GGA-PBE gives AlCrSe3 (space group Pnma) a ΔEf of -0.7 eV per atom. optB86b-vdW gives IrSeI (space group P3m1) a density of 9.14 g/cm^3 and a ΔE vs. competing phases of 110 meV atom⁻¹. r2SCAN+rVV10 predicts that cubic Ru2TiSi (space group No. 225) has a total magnetic moment per atom of 0.0 μB per atom. HSE06 predicts that rhombohedral Cs2CaGe4 (space group No. 146) has a cell volume per atom of 37 A^3/atom. PBEsol against the same mixture predicts that rhombohedral Cs3MoO3 (space group No. 148) (compare: mixture) has a formation energy with respect to competing phases (PBEsol) of 41 meV atom⁻¹. r2SCAN+U predicts that cubic Sr2ScUO6 (space group No. 225) has a cell volume per atom of 15 A^3/atom. r2SCAN+rVV10 gives tetragonal CdPdCl4 (space group No. 113) a cell volume per atom of 24 A^3/atom. r²SCAN gives trigonal SrFe2O4 (space group No. 162) a density of 4.32 g/cm^3, a ΔE vs. competing phases of 21 meV atom⁻¹ and an atomization energy per atom of 5.36 eV per atom. r2SCAN+U+rVV10 predicts that monoclinic Tl3Fe2Br2Cl7 (space group No. 12) has a density of 5.28 g/cm^3. r²SCAN gives defect chalcopyrite HgAl2Te4 a total magnetic moment per atom of 0.0 μB per atom. GGA-PBE predicts that monoclinic FeCoSb4 (space group No. 12) has a density of 8.13 g/cm^3, a ΔE vs. competing phases of 35 meV atom⁻¹, an atomization energy per atom of 3.54 eV per atom and a DOS at the Fermi level of 0.615 per eV per atom. r²SCAN gives triclinic NaEuTi2O6 (space group No. 1) a largest local moment of 5.94 μ_B, a μ0M of 0.58 T and an energy by which FM order is favored over the best competing order of 5 meV per magnetic atom.